{"formula": "Ca1 Sn1", "sg": "Cmcm, no. 63", "case": "[001] axis strained uniaxially by +2%", "xc": "TPSS", "remark": "doubtful", "mean Fermi velocity [10⁵ m/s]": 3.995}
{"formula": "Ag2 In1 Sn1", "sg": "P6̄m2, no. 187", "xc": "GGA-PBE", "remark": "doubtful", "mean Fermi velocity [10⁵ m/s]": 9.363}
{"formula": "B1 In1 Sb2", "sg": "R3m, no. 160", "case": "under 1.5 GPa", "xc": "r²SCAN", "remark": "doubtful", "mean Fermi velocity [10⁵ m/s]": 4.367}
{"formula": "ordered Nb₀.₅Ta₀.₅P", "sg": "P6̄m2, no. 187", "xc": "PW91", "mean Fermi velocity [10⁵ m/s]": 3.640}